DFT results

Calculations on CsNa2BiCl6 (R3) with r2SCAN+rVV10 yield a volume of 29.1 Å³ per atom.

Calculations on C24H24Cu2N6O12 (P-1) with r2SCAN+rVV10 yield a volume of 8.9 Å³ per atom.

Calculations on Au4Ba2GaSi3 (P-4m2) with r²SCAN yield a volume of 21.6 Å³ per atom.

With r²SCAN, we obtain for Cs2F12RaZn3 (R-3m) a volume of 16.6 Å³ per atom.

With r2SCAN+rVV10, we obtain for InCmSe2 (R-3m) a volume of 29.1 Å³ per atom.

Calculations on CuPbS3Y (Pnma) with r²SCAN yield a volume of 21.8 Å³ per atom.

With r²SCAN, we obtain for HfO6RuSr2 (Fm-3m) a volume of 13.0 Å³ per atom.

Calculations on Br8Ce2LiTl (P2/m) with r2SCAN+U yield a volume of 36.3 Å³ per atom.